{"compound": "CrPt₆Au", "space_group": "#123", "system": "spins antiparallel between neighbouring (110) planes", "method": "r²SCAN", "net magnetization [μB/atom]": 0.0}